Simulation summary

PET-OMat-S (machine-learned potential) predicts that Br$_{4}$Na$_{2}$Zn (space group Pnma) (ε$_{biax}$ = -0.8% in the (001) plane) has a strain energy of 0.267 meV atom⁻¹ and a mean in-plane normal stress in the tension-positive convention of -0.173 GPa. LDA gives Tl-2201 (Ba$_{2}$CuO$_{6}$Tl$_{2}$) (space group I4/mmm) (ε$_{biax}$ = +1.5% in the (100) plane) a strain energy of 3.629 meV atom⁻¹ and a mean in-plane normal stress in the tension-positive convention of 2.482 GPa. r2SCAN predicts that rutile GeO$_{2}$ (space group P4$_{2}$/mnm) (ε$_{biax}$ = +1.6% in the (001) plane) has a strain energy of 5.622 meV atom⁻¹ and a mean in-plane normal stress in the tension-positive convention of 5.814 GPa. r2SCAN+rVV10 predicts that ordered Cd$_{0.8}$Hg$_{0.2}$Te (space group I$\bar{4}$) (ε$_{biax}$ = +2% in the (001) plane) has a strain energy of 3.109 meV atom⁻¹ and a mean in-plane normal stress in the tension-positive convention of 0.707 GPa. PBEsol predicts that WSiC2 (space group P3m1) (+1% biaxial strain in the (0001) plane, other dimensions held) has a strain energy of 3.716 meV atom⁻¹ and a mean in-plane normal stress in the tension-positive convention of 5.088 GPa. PBEsol predicts that ScInGa2O6 (space group P-3m1) (+2% biaxial strain in the (0001) plane, other dimensions held) has a strain energy of 10.91 meV atom⁻¹ and a mean in-plane normal stress in the tension-positive convention of 7.813 GPa. PET-MAD-S 1.6 (machine-learned potential) gives Cu$_{6}$Se$_{5}$Te (space group P3m1) (ε$_{biax}$ = +2% in the (0001) plane) a strain energy of 5.912 meV atom⁻¹ and a mean in-plane normal stress in the tension-positive convention of 2.610 GPa. LDA predicts that CaI$_{2}$ (space group Pnnm) (+1.6% [010] uniaxial strain, lateral dimensions fixed) has a strain energy of 0.977 meV atom⁻¹ and a uniaxial normal stress (compression negative) of 0.541 GPa. PBEsol+D3(BJ) gives Janus SnSSe (space group P3m1) (+2.4% biaxial strain in the (0001) plane) a strain energy of 9.497 meV atom⁻¹ and a mean in-plane normal stress in the tension-positive convention of 2.746 GPa. PBEsol gives a two-dimensional (2D) nanosheet of BiNbS$_{2}$Se$_{2}$ (+3% equibiaxial in-plane strain) a strain energy of 14.88 meV atom⁻¹ and a mean in-plane 2D stress (positive = tensile) of 1.847 N/m. EAM (force field) predicts that Mo$_{7}$Ti (space group C2/m) (uniaxial strain ∥ [001]: -1%) has a strain energy of 1.384 meV atom⁻¹ and a uniaxial normal stress (compression negative) of -2.879 GPa. PET-OMat-S (machine-learned potential) predicts that 2H-Ge (+2.4% [11$\bar{2}$0] uniaxial strain, lateral dimensions fixed) has a strain energy of 4.400 meV atom⁻¹ and a uniaxial normal stress (compression negative) of 2.471 GPa. PET-OMat-S (machine-learned potential) gives Co$_{3}$FeS$_{8}$ (space group R$\bar{3}$) (ε$_{biax}$ = +1% in the (0001) plane) a strain energy of 2.275 meV atom⁻¹ and a mean in-plane normal stress in the tension-positive convention of 2.625 GPa. PBE gives ordered CdS$_{0.5}$Se$_{0.5}$ (space group P3m1) (uniaxial strain ∥ [0001]: +2%) a strain energy of 1.862 meV atom⁻¹ and a uniaxial normal stress (compression negative) of 1.226 GPa. PBEsol predicts that TiO2 (space group P3121) (+1.6% uniaxial strain along [1-100]) has a strain energy of 0.685 meV atom⁻¹ and a uniaxial normal stress (compression negative) of 0.797 GPa. PBE gives ordered Cd$_{0.5}$Hg$_{0.5}$Te (space group P3m1) (uniaxial strain ∥ [11$\bar{2}$0]: -0.5%) a strain energy of 0.086 meV atom⁻¹ and a uniaxial normal stress (compression negative) of -0.158 GPa. PET-MAD-S 1.6+D3(BJ) (machine-learned potential) predicts that InGa2Al3As6 (space group Pm) (+4.5% shear strain between [010] and [001]) has a strain energy of 5.051 meV atom⁻¹ and a τ$_{shear}$ of 1.528 GPa. PET-MAD-S 1.6 (machine-learned potential) gives CdZn4S4Se (space group R3m) (-0.75% biaxial strain in the (0001) plane) a strain energy of 0.943 meV atom⁻¹ and a mean in-plane normal stress in the tension-positive convention of -0.973 GPa. PBEsol predicts that MoWO6 (space group Amm2) (+0.8% biaxial strain in the (001) plane) has a strain energy of 1.602 meV atom⁻¹ and a mean in-plane normal stress in the tension-positive convention of 2.288 GPa. PET-MAD-S 1.6 (machine-learned potential) gives Na$_{4}$O$_{4}$Sn (space group P$\bar{1}$) (uniaxial strain ∥ [001]: -4.5%) a strain energy of 4.921 meV atom⁻¹ and a uniaxial normal stress (compression negative) of -2.287 GPa. MACE-MPA-0 (machine-learned potential) gives siderite (FeCO3) (space group R-3c) (+4.5% shear strain between [1-100] and [0001]) a strain energy of 1.548 meV atom⁻¹ and a τ$_{shear}$ of 1.098 GPa. PET-OMat-S (machine-learned potential) predicts that Al$_{2}$LaLuO$_{6}$ (space group I$\bar{4}$2m) (+1.5% (001) biaxial strain, out-of-plane dimension fixed) has a strain energy of 5.787 meV atom⁻¹ and a mean in-plane normal stress in the tension-positive convention of 5.595 GPa. GFN1-xTB (tight binding) predicts that fluorite-type CoSi2 (space group Fm-3m) (+1% biaxial strain in the (001) plane, other dimensions held) has a strain energy of 3.044 meV atom⁻¹ and a mean in-plane normal stress in the tension-positive convention of 3.422 GPa. PET-OMAD-S (machine-learned potential) predicts that ordered Hg$_{0.75}$Zn$_{0.25}$Te (space group P$\bar{4}$m2) (ε$_{biax}$ = +2.4% in the (001) plane) has a strain energy of 4.485 meV atom⁻¹ and a mean in-plane normal stress in the tension-positive convention of 0.852 GPa.